{"formula": "short-circuited TiN(111)/HfO₂(001)/TiN(111) capacitor with a polar Pca2_1 film and N-terminated electrodes", "case": "8 cation planes thick, rock-salt TiN strained to fit the film, abrupt single-domain model, polarization counted from cubic fluorite, at the interface that the polarization points away from", "xc": "r²SCAN+rVV10", "remark": "not checked against measurements; an electrode reconstructed; the film reconstructed here", "areal density of Hf(film)–Ti(electrode) contacts [per nm²]": 14.0, "d_min(Hf_film–Ti_electrode) [Å]": 3.07, "mean interfacial bond length between film Hf and electrode Ti [Å]": 3.54}